Crystal; Space group; System; Method; Remark; Mean electron effective mass [electron masses]; measured
Mg2Hg2OF6; Pmmn; -; PBE+D3(BJ); -; 0.52; -
wurtzstannite Ag2ZnSnS4; -; -; r2SCAN; -; 0.15; -
MgCdSnGeO6; R3; +3% biaxial strain in the (0001) plane, other dimensions held; vdW-DF-cx; -; 0.19; -
orthorhombic Ba2ZrTiO6; Amm2; -; PBE; -; 0.73; -
tetragonal CdSn3O4; P4mm; at the lattice parameters of MgSn3O4; LDA; doubtful: the gap is so narrow that the bands may be inverted; 0.83; -
monoclinic LiCuCo2O4; C2/m; -; PBEsol; -; 0.66; -
rhombohedral Zr3Si3N8; R3; -; PBEsol; -; 0.93; -
tetragonal SnSi4Ge5; I-4; -; optB86b-vdW; doubtful; 0.26; -
smithsonite (ZnCO3); R-3c; +1% biaxial strain in the (0001) plane; WC; -; 0.69; -
GeSb2Se2Te2; -; ultrathin sheet, in-plane uniaxial ε = +2%, ⊥ shortest lattice translation; rVV10; doubtful: the gap is so narrow that the bands may be inverted; 0.11; -
BaSnZr2O6; Pmm2; +1% biaxial strain in the (001) plane; r2SCAN; -; 0.89; -
Ge3SiO8; P2/m; -1% biaxial strain in the (100) plane; LDA; -; 0.32; -
cubic PbSrZrSnO6; F-43m; -; PBEsol; doubtful; 0.38; -
tetragonal MgHgBr4; P-4m2; -; LDA+SOC; -; 0.36; -
WO3; P4/nmm; -; PBE+SOC; doubtful; 0.25; WO3 (P21/c): electron mass 0.9 m_e (298 K, approximate value)
calcite (CaCO3); -; -; PBEsol; -; 1.79; -
AsPS4; I-4; -; PBE; doubtful; 0.99; -
trigonal MgIn2HfO6; P-3m1; uniaxial strain ε = +2.25% along [11-20]; r²SCAN+D3(BJ)-ATM; -; 0.33; -
monoclinic La2TaSbO8; Cm; ε_biax = +1% in the (010) plane; r2SCAN; -; 1.40; -
monoclinic BiS2; C2/m; uniaxial strain ε = -0.8% along [100]; PBEsol; -; 0.35; -
LuInO3; R-3c; -; r2SCAN; -; 0.31; -
orthorhombic LiAuS2; Pnnm; -; WC; -; 0.80; -
cubic RbBr; Fm-3m; at the lattice parameters of RbI; PBE; -; 0.43; -
Ga5AlSb6; P3m1; -; r2SCAN; -; 0.03; -
monoclinic PbMg3Se2Te2; Pm; -; PBE; -; 0.66; -
YScO3; P63/mmc; -; PBE; -; 0.93; -
CdHfSi2O7; C2; -2.4% biaxial strain in the (100) plane; PBE; -; 0.49; -
cubic Mg2GeO4; Fd-3m; -; AM05; -; 0.32; -
cubic In3BP4; P-43m; -; PBEsol; -; 0.28; -
monoclinic Li5TaO5; C2/m; under uniaxial strain of +1.6% in the [100] direction, other dimensions fixed; rSCAN; doubtful; 0.98; -
pre-perovskite PbTiO3; I4/m; -; PBEsol; -; 1.03; -
rhombohedral Hf3Ge3N8; R3; -; PBEsol; -; 1.06; -